Computed values

Formula & Symmetry & Theory & Remark & Result \\
\hline
potassium barium cadmium telluride (K$_2$BaCd$_2$Te$_4$) & C2/m & HSE06 hybrid DFT & - & calculated smallest direct band-gap energy E$_g$,dir 2.06 eV; calculated band gap with SOC 1.82 eV; calculated spin-orbit-corrected direct band-gap energy 1.86 eV \\
barium indium osmium oxide (BaInOsO$_6$) & P312 & r2SCAN meta-GGA & - & calculated smallest direct band-gap energy E$_g$,dir 0.35 eV; calculated band gap with SOC 0.15 eV \\
Sr2AlVO6 & Fm-3m & HSE06 hybrid DFT & - & calculated smallest direct band-gap energy E$_g$,dir 2.67 eV; calculated band gap with SOC 2.58 eV \\
UCa$_{2}$Cs$_{3}$S$_{6}$ & C2/m, No. 12 & HSE06 hybrid DFT & - & calculated smallest direct band-gap energy E$_g$,dir 2.99 eV \\
Pm$_2$(CN$_2$)S$_2$ & C2/m & HSE06 hybrid DFT & 4f levels left out & calculated smallest direct band-gap energy E$_g$,dir 3.79 eV \\
barium hafnium telluride (BaHfTe$_3$) & Pnma & HSE06 hybrid DFT & - & calculated smallest direct band-gap energy E$_g$,dir 0.35 eV; calculated band gap with SOC 0.19 eV; calculated spin-orbit-corrected direct band-gap energy 0.23 eV \\
CsLiCu2I4 & I222 & HSE06 hybrid DFT & - & calculated smallest direct band-gap energy E$_g$,dir 4.26 eV; calculated band gap with SOC 3.80 eV; calculated spin-orbit-corrected direct band-gap energy 4.16 eV \\
thallium chromium oxide (TlCr$_3$O$_8$) & C2/m & HSE06 hybrid DFT & - & calculated smallest direct band-gap energy E$_g$,dir 3.07 eV; calculated band gap with SOC 3.01 eV \\
CaSc2PaS6 & R3 & HSE06 hybrid DFT & - & calculated smallest direct band-gap energy E$_g$,dir 2.12 eV \\
radium lutetium ruthenium oxide (Ra$_2$LuRuO$_6$) & Fm$\bar{3}$m & HSE06 hybrid DFT & - & calculated smallest direct band-gap energy E$_g$,dir 2.26 eV \\
LaAgOS & P4bm & HSE06 hybrid DFT & - & calculated smallest direct band-gap energy E$_g$,dir 2.71 eV; calculated band gap with SOC 2.69 eV \\
alpha-Cu(IO$_3$)$_2$ & - & HSE06 hybrid DFT & - & calculated smallest direct band-gap energy E$_g$,dir 3.73 eV; calculated band gap with SOC 3.70 eV \\
thallium holmium scandium telluride (Tl$_3$HoSc$_2$Te$_6$) & C2/m & HSE06 hybrid DFT & 4f levels left out & calculated smallest direct band-gap energy E$_g$,dir 1.17 eV \\
ordered Mg$_{0.2}$Cd$_{0.8}$Te & R3m & GW (G₀W₀@r²SCAN) & - & calculated smallest direct band-gap energy E$_g$,dir 2.03 eV; quasiparticle renormalization factor Z at the VBM 0.78; quasiparticle residue at the bottom of the conduction band 0.80; calculated band gap with SOC 1.78 eV; calculated spin-orbit-corrected direct band-gap energy 1.78 eV \\
ordered GeSe$_{0.5}$S$_{1.5}$ & Cm & GW (G₀W₀@r²SCAN) & - & calculated smallest direct band-gap energy E$_g$,dir 3.51 eV; quasiparticle renormalization factor Z at the VBM 0.76; quasiparticle residue at the bottom of the conduction band 0.79; calculated band gap with SOC 3.40 eV; calculated spin-orbit-corrected direct band-gap energy 3.51 eV \\
rubidium lanthanum copper selenide (RbLaCuSe$_3$) & Cmcm & HSE06 hybrid DFT & - & calculated smallest direct band-gap energy E$_g$,dir 0.81 eV \\
Tl$_2$PbBr$_2$F$_2$ & I4/mmm & HSE06 hybrid DFT & - & calculated smallest direct band-gap energy E$_g$,dir 3.77 eV; calculated band gap with SOC 3.06 eV; calculated spin-orbit-corrected direct band-gap energy 3.11 eV \\
sodium calcium bromide (Na$_2$Ca$_3$Br$_8$) & C2/m & HSE06 hybrid DFT & - & calculated smallest direct band-gap energy E$_g$,dir 5.78 eV; calculated band gap with SOC 5.65 eV; calculated spin-orbit-corrected direct band-gap energy 5.65 eV \\
sodium protactinium neptunium selenide (Na$_3$Pa$_2$NpSe$_6$) & C2/m & HSE06 hybrid DFT & - & calculated smallest direct band-gap energy E$_g$,dir 0.54 eV \\
manganese niobium oxide (MnNb$_3$O$_6$) & C2/m & HSE06 hybrid DFT & - & calculated smallest direct band-gap energy E$_g$,dir 0.65 eV \\
Rb2NbI6 & C2/m & HSE06 hybrid DFT & - & calculated smallest direct band-gap energy E$_g$,dir 1.31 eV \\
BaV$_2$O$_4$(SeO$_3$)$_2$·H$_2$O & P2$_1$/c & HSE06 hybrid DFT & - & calculated smallest direct band-gap energy E$_g$,dir 2.69 eV; calculated band gap with SOC 2.62 eV \\
Gd3Bi2O8 & Cm & HSE06 hybrid DFT & - & calculated smallest direct band-gap energy E$_g$,dir 0.82 eV \\
lithium manganese indium chloride (LiMnIn$_2$Cl$_5$) & Cmc2$_1$ & HSE06 hybrid DFT & - & calculated smallest direct band-gap energy E$_g$,dir 2.59 eV \\